DFT results

When an Pt atom dissolved interstitially in amorphous Ti$_{37}$Al$_{27}$C$_{36}$ (relaxed from the largest voids, site-averaged) is calculated with r²SCAN (remark: a learned potential made the glass), the magnetic moment of Pt at rest is 0.0 Bohr magnetons and the nearest-neighbour distance from Pt at its equilibrium position is 2.27 angstrom.
We ran LAK on r²SCAN geometries on an O atom (bonded to 3 Zn; 3.57 Å from the defect) at an O vacancy (charge 0; the missing O was bonded to 2 In and 1 Zn; nearest metals In at 1.7 Å, Zn at 1.7 Å, In at 1.8 Å, Zn at 3.4 Å and Zn at 3.5 Å) in In-Zn-O in the amorphous phase (In:Zn at. ratio 1:1) (remark: such values missed their lab check; a learned potential made the glass) and found that its ¹⁷O quadrupolar coupling constant C_Q is 3.86 MHz.
When an inhibitor layer of aniline (bound by aniline → C6H6N* + H*) on Al$_2$O$_3$ (amorphous, bare surface) (1.11 nm² supercell) is calculated with optB88-vdW//r²SCAN+rVV10 (remark: r2SCAN+rVV10 missed its lab check on layers' densities and losses; one patch of a glass that a learned potential made), the maximum coverage before sites run out or added molecules gain over 0.7 eV less than the first is 2.7 molecules per nm².
We ran r²SCAN on interstitial H at the coincidence interface of B20 CoSi(001) with Ti(0001) (one solute atom per 1.15 nm², matched at 6:15 surface cells, rotated by 0°, Ti strained by 3.4% and -0.5%) (remark: not checked against measurements; an idealized interface, with no sites tried inside the Ti; the partner has distorted; the host has moments that may be an artifact; the interface was relaxed in a higher electronic state) and found that its ground-state-site segregation energy from an interstitial site in bulk CoSi (negative if energetically favourable) is -1.66 eV.
We ran r²SCAN on a Zn atom (neighbours O at 1.94, 2.01 and 2.04 Å; H at 1.67 Å; nearest metal Ga at 2.85 Å; 1.67 Å from the defect) at interstitial H (charge -1; as H on metal; nearest metals Zn at 1.7 Å, Ga at 1.9 Å, Ga at 2.5 Å, Ga at 2.8 Å and Zn at 3.1 Å) in amorphous mixed oxide of indium, gallium and zinc in the atomic proportions 1:2:1 (remark: such values missed their lab check; a learned potential made the glass; usually not the lowest form at this charge; includes a lasting rearrangement of the glass) and found that its nuclear quadrupole coupling constant C_Q of ⁶⁷Zn is 21.9 MHz and its asymmetry η$_Q$ of the quadrupole coupling tensor is 0.51.
We ran r²SCAN+rVV10 on one Au atom on free-standing monolayer 1T-HfSe2 with one Se vacancy in the upper face (where it lands from above) (remark: the spin state depends on the k-mesh) and found that its μ_Au (Hirshfeld) is 0.01 Bohr magnetons and its N↑ − N↓ is 1 Bohr magnetons.
When Te_N at the PSF on the (11$\bar{2}$0) plane in aluminum nitride (AlN) (space group P6$_3$mc) (1/2[1$\bar{1}$01] shift, net charge +1 in units of the elementary charge) is calculated with PBEsol on r²SCAN geometries (remark: not checked against measurements), the E$_{seg}$ at the site nearest the fault plane, negative for binding is -1.175 eV.
We ran r²SCAN molecular dynamics on one impact of a neutral 25 eV He atom on clean (100)-oriented tungsten surface (incident at 90° to the surface plane, undeflected path 1.46 Å from one W and 1.59 Å from a second, both in the topmost layer, target temperature 0 K, depth increasing inward from the highest host atom) (remark: one trajectory, not a mean) and found that its distance from the impinging particle to its closest neighbor after 12.5 fs of simulation time is 1.22 angstrom, its distance from the impinging particle to its closest neighbor after 15.7 fs of simulation time is 1.41 angstrom, its distance from the impinging particle to its closest neighbor after 34.3 fs of simulation time is 1.35 angstrom, its distance from the impinging particle to its closest neighbor after 44.2 fs of simulation time is 1.07 angstrom, its distance from the impinging particle to its closest neighbor after 52.7 fs of simulation time is 1.79 angstrom and its distance from the impinging particle to its closest neighbor after 78.7 fs of simulation time is 1.72 angstrom.
We ran HSE06 ΔSCF on r²SCAN geometries on a Zn atom (with a share of the trapped electrons; neighbours O at 1.95, 2.00 and 2.06 Å; nearest metal In at 2.68 Å; 2.48 Å from the defect) at interstitial H (charge -1; as a hydroxyl; nearest metals Ga at 2.4 Å, Zn at 2.5 Å, Zn at 2.6 Å, Ga at 2.8 Å and Ga at 3.0 Å) in amorphous mixed oxide of indium, gallium and zinc in the atomic proportions 1:1:4 (remark: not checked against measurements; a learned potential made the glass; it may ionize in a larger cell; metals trap two of the electrons, and in HSE06 such forms are almost never as stable as charge +1; without the cell's charged background, about 0.2 eV higher per unit of positive charge) and found that its Zn 2p core-level binding energy shift relative to the Zn average in the defect-free film is 0.25 eV.
When H-doped SnO$_2$ (P42/mnm, 3.12% of O sites substituted, 1.7×10²¹ cm⁻³) (neutral dopants arranged periodically, fixed undoped r2SCAN cell, without spin-orbit interaction) is calculated with r²SCAN (remark: the same calculation in HSE06 missed its lab check), the theoretical ΔE$_g$ on doping (host-like band edges) is 0.412 eV.
When Mg$_2$Ni$_3$P (space group R$\bar{3}$m) (structure optimized with r2SCAN) is calculated with LAK, the a-axis ρ₀λ figure of merit in the constant-mean-free-path approximation is 17.7 ×10⁻¹⁶ Ω m², the ρλ along the c axis at constant λ is 6.01 ×10⁻¹⁶ Ω m² and the ρλ product (constant mean free path, from the direction-averaged conductivity) is 10.7 ×10⁻¹⁶ Ω m².
We ran ωB97M-V//ωB97X-D3(BJ) on gaseous Mg(thd)2 (name: bis(2,2,6,6-tetramethyl-3,5-heptanedionato)magnesium) and found that its energy change of the cation on relaxation from the neutral geometry is -0.46 eV.
We ran r²SCAN-D4/SMD//B3LYP-D4 on the aqueous cleavage of the Si-O bond of Si(OH)3-OAl(OH)3⁻ (a cluster model of a silicate of Al) by H3PO4 (3 further explicit waters, etchant at 1 mol/L, associative path) (remark: this method missed its lab check; the change with temperature is unreliable; the metal has fewer neighbors than in many solids, so may react far more easily than its film; the metal may hold too few waters; forms with a further bridge, which can be much lower, were left out) and found that its log10 of the Eyring rate constant per bond (s⁻¹) at 80 °C and 1 M etchant is 1.2 and its log10 of the Eyring rate constant per bond (s⁻¹) at 160 °C and 1 M etchant is 3.3.
When a surface Ir atom (bonded to 9 Ir, and to N of the adsorbate; 0.1 Å above the adsorbate-free surface's top heavy atom; one of 2 alike) beside intact adsorbed benzotriazole on bare Ir(111) (coverage 0.98 per nm²) is calculated with r²SCAN on r²SCAN+rVV10 geometries, the initial-state Bader charge of Ir (no core hole) is 0.11 e and the atoms-in-molecules (AIM) charge on Ir with the core vacancy present and its charge counted is -0.05 e.
We ran GGA-PBEsol on LuAlB$_4$ (space group Pbam) (at the r2SCAN equilibrium geometry, lattice constants ordered c < a < b) and found that its Sharvin conductance per unit area through the (111) plane is 0.404 ×10¹⁵ S/m².
When Ar$_\text{i}$ migration in germanium (Ge) (path: the lowest for long-range travel, charge 0) is calculated with HSE, the migration energy ΔE$_m$ is 1.33 eV.